Simulation summary

Formula  Case  Functional  Remark  Core-level In 3d binding-energy shift (relative to its element's mean in the defect-free film, mean over 19 sites where that is In) [eV]  Core-level In 3d binding-energy shift (relative to its element's mean in the defect-free film, lowest of 19 sites where that is In) [eV]  Core-level In 3d binding-energy shift (relative to its element's mean in the defect-free film, highest of 19 sites where that is In) [eV]  Scatter (1σ) of the core-level In 3d binding-energy shift (over 19 sites where that is In) [eV]  Core-level In 3d binding-energy shift (relative to its element's mean in the defect-free film, mean over the 9 sites where it's bonded to 3 O) [eV]  Core-level In 3d binding-energy shift (relative to its element's mean in the defect-free film, mean over the 9 sites where it's bonded to 4 O) [eV]
low-density amorphous InGaZnO4 (5.24 g/cm³)  metal with a share of the trapped electrons at an O vacancy (charge 0)  LAK ΔSCF on r2SCAN geometries  not checked against measurements; a learned potential made the glass; some sites include a lasting rearrangement of the glass  -0.10  -0.72  0.70  0.38  -0.07  -0.22